crystal; symmetry; case; functional; remark; result
wurtzite BeO; P63mc; oxygen divacancy (V(O)–V(O)), charge -2, atom: Be with 2 O at 1.76 Å and 4 Be at 2.10 to 2.26 Å, 1.2 Å from the defect; HSE06 ΔSCF on r2SCAN geometries; such values missed their lab check, which had only other elements; core-level Be 1s binding-energy shift (relative to the perfect crystal) -3.70 eV
GaAs; -; Be–Sn defect pair (Be(Ga)–Sn(Ga)), charge 0, atom: Be with 4 As at 2.29 to 2.30 Å, part of the defect; r2SCAN ΔSCF; "such values missed their lab check, which had only other elements; one k-point can split like atoms by about 0.3 eV"; core-level Be 1s binding-energy shift (relative to Be on Ga's site at charge -1) 0.26 eV
4H-SiC; P63mc; Be–Mg defect pair (Be(Si)–Mg(Si)), 4H polytype, charge -2, on the Si site with 4 C at 1.88 to 1.89 Å, atom: Be with 4 C at 1.77 to 2.11 Å, part of the defect; PBEsol ΔSCF on r2SCAN geometries; "such values missed their lab check, which had only other elements; the ground state's spin is unsure; less sure, as charge may have moved towards the hole"; core-level Be 1s binding-energy shift (relative to Be on Si's site at charge -2) 0.17 eV
BN; F-43m; Be–vacancy defect pair (Be(B)–V(N)), charge 0, atom: Be with 3 N at 1.63 Å, part of the defect; PBEsol ΔSCF on r2SCAN geometries; such values missed their lab check, which had only other elements; core-level Be 1s binding-energy shift (relative to Be on B's site at charge -1) 1.39 eV
wurtzite GaN; P63mc; B on Ga's site next to interstitial Be, charge +2, atom: Be with 4 N at 1.64 to 1.86 Å, 1 B at 1.89 Å and 3 Ga at 2.30 to 2.46 Å, part of the defect; HSE06 ΔSCF on r2SCAN geometries; such values missed their lab check, which had only other elements; core-level Be 1s binding-energy shift (relative to Be on Ga's site at charge -1) 2.38 eV